| formula | space group | method | result |
|---|---|---|---|
| Be2B2O5 | C2 | r2SCAN with spin-orbit coupling | spin splitting at the valence edge in r2SCAN 2 meV; spin splitting at the conduction edge in r2SCAN 0.000 meV; linear coefficient of the conduction edge's spin splitting in r2SCAN 0.00 eV Å; share of Rashba's pattern in the conduction edge's spins in r2SCAN 0.00 %; valley splitting of the valence edge in r2SCAN 2 meV |
| Cs-Au-Bi compound Cs₃Au₃Bi₂ | R3̄m, rhombohedral | r2SCAN with spin-orbit coupling | spin splitting at the valence edge in r2SCAN 0.000 meV; linear coefficient of the valence edge's spin splitting in r2SCAN 0.00 eV Å; share of Rashba's pattern in the valence edge's spins in r2SCAN 0.00 %; spin splitting at the conduction edge in r2SCAN 0.000 meV; linear coefficient of the conduction edge's spin splitting in r2SCAN 0.00 eV Å |